strontium hexafluorozirconate (Cmme), small hole polaron | r²SCAN | trapping energy: 1.87 eV | level above valence band: 4.91 eV | distortion energy: 3.04 eV
CaFe2O4-type strontium yttrium oxide, Zr incorporated on the Y sublattice, 4c site (0.08, 0.25, 0.89), most favorable growth conditions for this defect | r2SCAN with HSE06 band edges (remark: further charges may be stable) | formation energy with Fermi level in mid gap: -1.41 eV
monoclinic hafnium oxide, Sn incorporated on the Hf sublattice complexed with an O interstitial | r²SCAN | transition level above valence band (+2/+1): 0.03 eV | transition level above valence band (+1/0): 0.39 eV | transition level above valence band (0/-2): 1.62 eV
Sc3MnGa3Ge2 (P-62m), neutral Ga vacancy, Ga-rich | r²SCAN (remark: ends as Mn on Ga's site beside a vacancy of Mn) | formation energy: 0.88 eV
Ag<sub>2</sub>BaO<sub>2</sub> (I4<sub>1</sub>/amd), Ba interstitial | r2SCAN with HSE06 band edges (remark: further charges may be stable) | transition level above valence band (+2/+1): 2.48 eV | transition level below conduction band (+2/+1): 0.58 eV
diamond cubic silicon, substitutional Pt complexed with Na at an interstitial site | HSE (remark: shallow levels aren't counted) | highest stable charge: 2 e | lowest stable charge: -1 e
tungsten trioxide (P2<sub>1</sub>/c), Fe at an interstitial site | HSE (remark: further charges may be stable) | transition level above valence band (+4/+3): 0.19 eV | transition level below conduction band (+4/+3): 2.87 eV | transition level above valence band (+3/+2): 2.10 eV | transition level below conduction band (+3/+2): 0.96 eV | transition level above valence band (+2/+1): 2.44 eV | transition level below conduction band (+2/+1): 0.62 eV
RuSc<sub>2</sub>Si<sub>2</sub> (C2/m), (2 0 -1) surface plane, Sc termination above Si | r²SCAN | outer atoms move out from slab middle (Sc): -0.21 Å